Q: What does PBEsol+DMFT give for Ca<sub>2</sub>Ni<sub>3</sub>As<sub>4</sub> (P4mm)?
A: The maximum PM-phase persistent d-shell moment is 0.098 μB and the largest equal-time local magnetic moment of any d shell is 0.996 μB.

Task: estimate the PBEsol+DMFT result for chromium diarsenide (Cmc2<sub>1</sub>).
Answer: maximum PM-phase persistent d-shell moment 0.495 μB, largest equal-time local magnetic moment of any d shell 2.029 μB and quasiparticle mass enhancement 1.550

Q: What does PBEsol+DMFT give for MnSe (Amm2)?
A: The maximum PM-phase persistent d-shell moment is 4.773 μB and the largest equal-time local magnetic moment of any d shell is 4.796 μB.

Task: estimate the PBEsol+DMFT result for FeRhAs<sub>2</sub> (Pmn2<sub>1</sub>).
Answer: maximum PM-phase persistent d-shell moment 0.340 μB, largest equal-time local magnetic moment of any d shell 1.758 μB and quasiparticle mass enhancement 1.406

Q: What does PBEsol+DMFT give for the (0 0 1) surface of Cu<sub>4</sub>MnTe<sub>4</sub> (I-42m) (t<sub>film</sub> = 11.8 Å)?
A: The maximum PM-phase persistent d-shell moment is 3.731 μB and the largest equal-time local magnetic moment of any d shell is 3.858 μB.

Q: What does PBEsol+DMFT give for the (110) surface of VWFe2 (P4/mmm) (7.8 Å film)?
A: The maximum PM-phase persistent d-shell moment is 0.456 μB, the largest equal-time local magnetic moment of any d shell is 1.972 μB and the quasiparticle mass enhancement is 1.447.

Q: What does PBEsol+DMFT give for a neutral Ti vacancy defect in TiMnO<sub>4</sub> (P2<sub>1</sub>/c) (36-atom supercell)?
A: The maximum PM-phase persistent d-shell moment is 2.900 μB and the largest equal-time local magnetic moment of any d shell is 3.122 μB.

Q: What does PBEsol+DMFT give for TiVMo<sub>2</sub>N<sub>4</sub> (P2/m)?
A: The maximum PM-phase persistent d-shell moment is 0.227 μB, the largest equal-time local magnetic moment of any d shell is 1.736 μB and the quasiparticle mass enhancement is 1.237.

Task: estimate the PBEsol+DMFT result for HfNiP (Pnma).
Answer: maximum PM-phase persistent d-shell moment 0.015 μB and largest equal-time local magnetic moment of any d shell 0.988 μB

Task: estimate the PBEsol+DMFT result for a N-on-O substitution (site 1 of 4) in HfW<sub>2</sub>TiO<sub>8</sub> (Imm2) (12.5% N doping).
Answer: maximum PM-phase persistent d-shell moment 0.108 μB and largest equal-time local magnetic moment of any d shell 1.214 μB

Task: estimate the PBEsol+DMFT result for a Cd-on-Cr substitution in Cu<sub>2</sub>Cr<sub>3</sub>TaS<sub>8</sub> (R-3m) (sublattice concentration 1/6) (remark: not the ground state).
Answer: maximum PM-phase persistent d-shell moment 3.107 μB and largest equal-time local magnetic moment of any d shell 3.338 μB

Q: What does PBEsol+DMFT give for the (010) surface of Rb2P2MnS6 (P21/c) (6.1 Å film)?
A: The maximum PM-phase persistent d-shell moment is 4.803 μB and the largest equal-time local magnetic moment of any d shell is 4.824 μB.

Task: estimate the PBEsol+DMFT result for Fe<sub>3</sub>Co<sub>3</sub>Pt (I4mm).
Answer: maximum PM-phase persistent d-shell moment 2.269 μB and largest equal-time local magnetic moment of any d shell 2.592 μB

Q: What does PBEsol+DMFT give for VIr3 (Pm-3m)?
A: The maximum PM-phase persistent d-shell moment is 0.109 μB and the largest equal-time local magnetic moment of any d shell is 1.817 μB.

Task: estimate the PBEsol+DMFT result for Hf<sub>2</sub>NbSnS<sub>8</sub> (P2/m).
Answer: maximum PM-phase persistent d-shell moment 0.251 μB, largest equal-time local magnetic moment of any d shell 1.672 μB and quasiparticle mass enhancement 1.118

Q: What does PBEsol+DMFT give for the (1 0 0) surface of Ba<sub>2</sub>Mn<sub>3</sub>As<sub>2</sub>O<sub>2</sub> (I4/mmm) (t<sub>film</sub> = 3.9 Å) (remark: not the ground state)?
A: The maximum PM-phase persistent d-shell moment is 4.594 μB and the largest equal-time local magnetic moment of any d shell is 4.633 μB.